Simulation summary

- Pd2SrGe2 in I4/mmm, tetragonal: DFT (PBEsol) density of states within about 0.2 eV of the Fermi level 0.550 states/eV per atom
- Co2MoB4(001) surface in Immm, orthorhombic, 12.4 Å film: DFT (PBE) density of states within about 0.2 eV of the Fermi level 0.416 states/eV per atom
- C40 VSi2 in P6422, (0001) surface, 6.3 Å film: DFT (r2SCAN) density of states within about 0.2 eV of the Fermi level 0.348 states/eV per atom, spin polarisation near the Fermi level -15.76 %, largest spin moment on one atom 1.340 μB
- SnFeMn2 in Ama2, orthorhombic: DFT (PBE) density of states within about 0.2 eV of the Fermi level 0.904 states/eV per atom, spin polarisation near the Fermi level 19.25 %, largest spin moment on one atom 1.939 μB